Calculated properties

crystal, case, theory, remark, result
clean InP(110), "reaction PH2C(CH3)3(g) → PHC(CH3)3* + H* (dissociative adsorption; PHC(CH3)3 goes to the In atom and H to the P atom) at two bonded surface atoms (bare In and bare P), 1.47 nm² cell", HSE06-D3(BJ)//r2SCAN+rVV10, not checked against measurements, adsorption energy before reaction (negative if bound) -1.35 eV; reaction energy (from the separated reactants to the product) -1.08 eV
clean 2×1 Si(001) with all top-layer sites occupied by germanium, "reaction Si (second layer) + Ge (top layer) → Si (top layer) + Ge (second layer) (direct exchange between the top two layers; the two bonded atoms swap places directly, with no adatom or vacancy to help), slab model with a 2.36 nm² lateral cell", HSE06-D3(BJ)//r2SCAN+rVV10, not checked against measurements, "reaction energy 0.33 eV; reaction energy (to the product, at the best site found) 0.18 eV"